Computed values

Compound, Symmetry, System, Functional, Remark, Result
Ba5Bi4 intermetallic, Cmce, -, r²SCAN, -, longest Bi bond length in the first coordination shell 3.620 Å
KO2I, C2/c, -, MGGAC, -, reflectance (589 nm) 10.99 %; n at 589 nm 1.992; optical extinction coefficient at a wavelength of 589 nm 0.019; n at 193 nm 1.711; optical extinction coefficient at a wavelength of 193 nm 0.314
AuNi2InSb (gold nickel indium antimonide), P3m1, -, GGA-PBEsol, without LO-TO splitting, highest Γ-point phonon frequency 240 cm⁻¹
TaRhCoPt intermetallic, Pmmm, "ε_[001] = -1%, uniaxial", r²SCAN, -, calculated band gap 0.00 eV